| Crystal | Space group | Functional | Result |
|---|---|---|---|
| Pu2FeBaN4 | Cmcm | r²SCAN | zz component of the Ba electric-field-gradient tensor in its principal axis system 11.6 ×10²¹ V/m²; electric field gradient asymmetry η at the barium nucleus 0.68; abs(CQ) for Ba 66.2 MHz; Ba NQR frequency ν_NQR (highest line) 35.5 MHz; zz component of the Fe electric-field-gradient tensor in its principal axis system -6.95 ×10²¹ V/m²; electric field gradient asymmetry η at the iron nucleus 0.63 |
| BiCaKCl6 | P-31c | r²SCAN+rVV10 | zz component of the K electric-field-gradient tensor in its principal axis system 0.17 ×10²¹ V/m²; electric field gradient asymmetry η at the potassium nucleus 0.00; abs(CQ) for K 0.248 MHz; K NQR frequency ν_NQR (highest line) 0.124 MHz; zz component of the Ca electric-field-gradient tensor in its principal axis system 0.45 ×10²¹ V/m²; electric field gradient asymmetry η at the calcium nucleus 0.00 |
| Zn2AgRh | P4/mmm | r²SCAN | zz component of the Rh electric-field-gradient tensor in its principal axis system 3.98 ×10²¹ V/m²; electric field gradient asymmetry η at the rhodium nucleus 0.00; zz component of the Ag electric-field-gradient tensor in its principal axis system -2.55 ×10²¹ V/m²; electric field gradient asymmetry η at the silver nucleus 0.00; zz component of the Zn electric-field-gradient tensor in its principal axis system 1.03 ×10²¹ V/m²; electric field gradient asymmetry η at the zinc nucleus 0.00 |
| Zr8C3As2N3 | P-3m1 | r²SCAN | zz component of the As electric-field-gradient tensor in its principal axis system -3.34 ×10²¹ V/m²; electric field gradient asymmetry η at the arsenic nucleus 0.00; abs(CQ) for As 25.1 MHz; As NQR frequency ν_NQR (highest line) 12.5 MHz |
| Ga2ZnMn3 | P4/mmm | r²SCAN | zz component of the Zn electric-field-gradient tensor in its principal axis system -2.56 ×10²¹ V/m²; electric field gradient asymmetry η at the zinc nucleus 0.00; abs(CQ) for Zn 7.57 MHz; Zn NQR frequency ν_NQR (highest line) 2.27 MHz; zz component of the Ga electric-field-gradient tensor in its principal axis system -2.93 ×10²¹ V/m²; electric field gradient asymmetry η at the gallium nucleus 0.00 |
| ThTe2At2 | C2/m | r²SCAN+rVV10 | zz component of the Th electric-field-gradient tensor in its principal axis system -1.63 ×10²¹ V/m²; electric field gradient asymmetry η at the thorium nucleus 0.47; abs(CQ) for Th 123 MHz; Th NQR frequency ν_NQR (highest line) 35.4 MHz; zz component of the At electric-field-gradient tensor in its principal axis system -36.3 ×10²¹ V/m²; electric field gradient asymmetry η at the astatine nucleus 0.68 |
| CoPt3 | Pm-3m | r²SCAN | zz component of the Co electric-field-gradient tensor in its principal axis system 0.00 ×10²¹ V/m² |
| zinc selenate (ZnSeO4) | Pmn21 | r²SCAN | zz component of the Zn electric-field-gradient tensor in its principal axis system -3.43 ×10²¹ V/m²; electric field gradient asymmetry η at the zinc nucleus 0.41; abs(CQ) for Zn 10.1 MHz; Zn NQR frequency ν_NQR (highest line) 2.94 MHz; zz component of the Se electric-field-gradient tensor in its principal axis system -5.11 ×10²¹ V/m²; electric field gradient asymmetry η at the selenium nucleus 0.11 |
| CeBeSc2N4 | Cmcm | r²SCAN | zz component of the Be electric-field-gradient tensor in its principal axis system -0.39 ×10²¹ V/m²; electric field gradient asymmetry η at the beryllium nucleus 0.65; abs(CQ) for Be 0.494 MHz; Be NQR frequency ν_NQR (highest line) 0.264 MHz; zz component of the Sc electric-field-gradient tensor in its principal axis system 0.44 ×10²¹ V/m²; electric field gradient asymmetry η at the scandium nucleus 0.15 |
| CsNiPO4·6H2O | F-43m | r²SCAN+U | zz component of the Cs electric-field-gradient tensor in its principal axis system 0.00 ×10²¹ V/m²; zz component of the Ni electric-field-gradient tensor in its principal axis system 0.00 ×10²¹ V/m²; zz component of the H electric-field-gradient tensor in its principal axis system 2.93 ×10²¹ V/m²; electric field gradient asymmetry η at the hydrogen nucleus 0.16; abs(CQ) for H 0.202 MHz; H NQR frequency ν_NQR (highest line) 0.160 MHz |
| AlBa2TeO6 | R-3m | r²SCAN | zz component of the Al electric-field-gradient tensor in its principal axis system 1.68 ×10²¹ V/m²; electric field gradient asymmetry η at the aluminum nucleus 0.00; abs(CQ) for Al 5.94 MHz; Al NQR frequency ν_NQR (highest line) 1.78 MHz |
| LiTeI4 | Cccm | r²SCAN+rVV10 | zz component of the Li electric-field-gradient tensor in its principal axis system 0.01 ×10²¹ V/m²; zz component of the Te electric-field-gradient tensor in its principal axis system 28.9 ×10²¹ V/m²; electric field gradient asymmetry η at the tellurium nucleus 0.04 |
| MgAg2GeS4 | Pmn21 | r²SCAN | zz component of the Ge electric-field-gradient tensor in its principal axis system 0.99 ×10²¹ V/m²; electric field gradient asymmetry η at the germanium nucleus 0.35; abs(CQ) for Ge 4.70 MHz; Ge NQR frequency ν_NQR (highest line) 0.775 MHz |
| VSnF4 | Cmmm | r²SCAN+U | zz component of the Sn electric-field-gradient tensor in its principal axis system 1.06 ×10²¹ V/m²; electric field gradient asymmetry η at the tin nucleus 0.67; zz component of the V electric-field-gradient tensor in its principal axis system -2.93 ×10²¹ V/m²; electric field gradient asymmetry η at the vanadium nucleus 0.86; abs(CQ) for V 3.69 MHz; V NQR frequency ν_NQR (highest line) 0.728 MHz |
| GaHo3O6 | Cmc21 | r²SCAN | zz component of the Ga electric-field-gradient tensor in its principal axis system -4.80 ×10²¹ V/m²; electric field gradient asymmetry η at the gallium nucleus 0.25; abs(CQ) for Ga 19.9 MHz; Ga NQR frequency ν_NQR (highest line) 10.0 MHz |
| La2SeS2 | Cmc21 | r²SCAN+rVV10 | zz component of the Se electric-field-gradient tensor in its principal axis system -6.04 ×10²¹ V/m²; electric field gradient asymmetry η at the selenium nucleus 0.89 |
| Zn2PdSr2 | Amm2 | r²SCAN | zz component of the Pd electric-field-gradient tensor in its principal axis system 7.07 ×10²¹ V/m²; electric field gradient asymmetry η at the palladium nucleus 0.86; abs(CQ) for Pd 113 MHz; Pd NQR frequency ν_NQR (highest line) 30.5 MHz |
| Rh3InLi4O8 | R-3m | r²SCAN | zz component of the In electric-field-gradient tensor in its principal axis system 4.17 ×10²¹ V/m²; electric field gradient asymmetry η at the indium nucleus 0.00; abs(CQ) for In 77.9 MHz; In NQR frequency ν_NQR (highest line) 13.0 MHz; zz component of the Rh electric-field-gradient tensor in its principal axis system 2.49 ×10²¹ V/m²; electric field gradient asymmetry η at the rhodium nucleus 0.51 |
| Zn3NiTa2 | P63/mmc | r²SCAN | zz component of the Ta electric-field-gradient tensor in its principal axis system 4.37 ×10²¹ V/m²; electric field gradient asymmetry η at the tantalum nucleus 0.00; abs(CQ) for Ta 335 MHz; Ta NQR frequency ν_NQR (highest line) 71.8 MHz; zz component of the Zn electric-field-gradient tensor in its principal axis system 3.30 ×10²¹ V/m²; electric field gradient asymmetry η at the zinc nucleus 0.48 |
| Ni3La2Si6 | Cmmm | r²SCAN | zz component of the La electric-field-gradient tensor in its principal axis system 6.55 ×10²¹ V/m²; electric field gradient asymmetry η at the lanthanum nucleus 0.59; abs(CQ) for La 32.6 MHz; La NQR frequency ν_NQR (highest line) 6.74 MHz |
| Ga2PdCa3 | Pnma | r²SCAN | zz component of the Pd electric-field-gradient tensor in its principal axis system 8.64 ×10²¹ V/m²; electric field gradient asymmetry η at the palladium nucleus 0.08; abs(CQ) for Pd 138 MHz; Pd NQR frequency ν_NQR (highest line) 41.3 MHz |
| Tl2SrBe2F8 | C2 | r²SCAN+rVV10 | zz component of the Be electric-field-gradient tensor in its principal axis system -0.06 ×10²¹ V/m²; electric field gradient asymmetry η at the beryllium nucleus 1; abs(CQ) for Be 0.077 MHz; Be NQR frequency ν_NQR (highest line) 0.044 MHz |
| Pd14TaZr | P4/mmm | r²SCAN | zz component of the Zr electric-field-gradient tensor in its principal axis system -1.45 ×10²¹ V/m²; electric field gradient asymmetry η at the zirconium nucleus 0.00; abs(CQ) for Zr 6.17 MHz; Zr NQR frequency ν_NQR (highest line) 1.85 MHz; zz component of the Ta electric-field-gradient tensor in its principal axis system -6.82 ×10²¹ V/m²; electric field gradient asymmetry η at the tantalum nucleus 0.00 |
| beta-potassium silanide | Pnma | r²SCAN | zz component of the K electric-field-gradient tensor in its principal axis system -0.44 ×10²¹ V/m²; electric field gradient asymmetry η at the potassium nucleus 0.31; abs(CQ) for K 0.646 MHz; K NQR frequency ν_NQR (highest line) 0.328 MHz; zz component of the Si electric-field-gradient tensor in its principal axis system -6.37 ×10²¹ V/m²; electric field gradient asymmetry η at the silicon nucleus 0.11 |